Crystal & Symmetry & System & Functional & Lattice thermal conductivity κ$_L$ in the c direction at 300 K from the phonon BTE with the r2SCAN functional [W m-1 K-1] \\
\hline
Mg3 Te4 Zn1 & I$\bar{4}$2m & temperature: 300 & r2SCAN+rVV10 & 10.77 \\